Computed values

- (111) cubic Rb2PdI6 surface, 19.1 Å thin film: PBEsol computed E_g 0.00 eV
- SnPt3S2Se6, neutral Se vacancy (site 2 of 6) in a sheet, 36-atom cell, from the pure elements: r2SCAN+D3(BJ) defect formation energy 2.14 eV
- (001) Ti3Rh2Pt2 surface (space group C2/m), 6.3 Å thin film: r2SCAN+SOC (remark: doubtful: it includes the strain energy of another functional's geometry) surface energy γ 2.08 J m⁻²
- ZrSeTe (space group C2/m): TM mean density of states in a window of roughly ±0.2 eV centred on E_F 0.121 states/eV per atom
- ordered GaAs0.25Sb0.75 (space group P-4m2), v_Sb^{0} defect (site 1 of 2), pure-element reservoirs, 32-atom supercell: r2SCAN+SOC (remark: doubtful: it includes the strain energy of another functional's geometry) defect formation energy 3.21 eV
- Cd4TeS2Se (space group Cm): Stillinger-Weber (force field) V/N 27.7 Å3/atom
- RbSb (space group P2_1/c): RS-DDH computed largest energy gap near the Fermi level 1.405 eV, computed electronic gap between occupied and empty levels 1.405 eV; vs experiment: RbSb (phase not stated): band gap = 0.88 eV
- MnNi2Cu (space group I4/mmm), (100) surface, 5.4 Å film: r2SCAN magnetic moment 1.29 μ_B/atom
- BaBi2O6 (space group P-31m): PBEsol effective mass of electrons 0.44 mₑ
- MoGe5N8 (space group Pm), middle pair: HISS computed electronic gap between occupied and empty levels 1.089 eV, total magnetization of the cell 2 Bohr magnetons, maximum local spin moment 1.824 Bohr magnetons
- KRbMnF5 (space group Pmmm): HSE06 magnetic moment 0.50 μ_B/atom
- ordered Zn0.5Cd0.5Se (space group Pmn2_1): MVS median of the energy distribution of optical transitions 6.336 eV